Computed values

Formula & Space group & System & Method & Result \\
\hline
FeMnO6Sc2 & R3m & - & r2SCAN+U & net moment 0.00 μB per atom \\
manganese dicyanamide (MnC4N6) & - & - & r²SCAN & gain of the lowest order found, collinear or not, over the try's own 0.0 meV per magnetic atom; gain of a non-collinear order with the crystal held 0.0 meV per magnetic atom; gain of a non-collinear order over the lowest collinear one 0.0 meV per magnetic atom; gain of a non-coplanar order over the lowest flat or collinear one 0.0 meV per magnetic atom; lead of the lowest order, collinear or not, over parallel spins 13 meV per magnetic atom; magnetisation with spins free to turn 0.00 T \\
RaRhCuH6 & P213 & - & r²SCAN & calculated least direct gap 1.90 eV \\
Sn2VW & P-3m1 & - & r²SCAN & volume 24.0 Å³ per atom \\
Cu2NiWS5 & I-42m & - & r2SCAN+rVV10 & density 4.89 g/cm³; energy above competing phases 78 meV/atom; cohesive energy 4.58 eV/atom; states at Fermi level 0.20 per eV per atom \\
Fe2GaGe2La2Si & P1 & double counting: fixed, bands: r2scan, kelvin: 600 & r2SCAN+DMFT at 600 K with a fixed double counting, paramagnetic & paramagnet's gap by DMFT 0.0 eV; paramagnet's largest lasting local moment along one axis by DMFT 1.11 μB; largest instantaneous local moment along one axis by DMFT 2.05 μB \\
Sr3ScInSb4 & P212121 & - & r²SCAN & net moment 0.00 μB per atom \\
AuNi2Pd3 & Pmma & - & r²SCAN & energy of formation -0.03 eV per atom \\